DFT results

Formula, Functional, Remark, Energy of the segregated solute minus that at its most stable site in bulk Ta [eV]
N diffusion along the Σ9 (114)[1-10] STGB in bcc Ta, DFT (PBEsol), the same calculation in r2SCAN missed its lab check, -0.56